Simulation summary

clean W(110) surface, reaction C4H9* + H2 → C4H10 + H* at a full inhibitor layer of butanethiol (bound by BuSH → C4H9* + S* + ½ H2; 2.7 per nm²), 1.48 nm² surface unit cell by r2SCAN+rVV10 (remark: this method missed its lab check on layers' densities and losses) -> reaction energy (from the separated reactants to the adsorbed products) -0.87 eV, reaction energy (from the separated reactants to the separated products) -0.31 eV, desorption energy of the gaseous product 0.55 eV